Calculated properties

ordered Hf0.75Ti0.25C in Pm-3m, #221
functional: r2SCAN
volume per atom: 12.0 Å³/atom

Ir2MnGa in R-3m, #166
functional: r2SCAN
volume per atom: 14.1 Å³/atom

Al2O2(CO3) in P-1, #2
functional: HSE06+D3
volume per atom: 10.2 Å³/atom

YAg2ScO4 in Pbcn, #60
functional: r2SCAN
volume per atom: 15.1 Å³/atom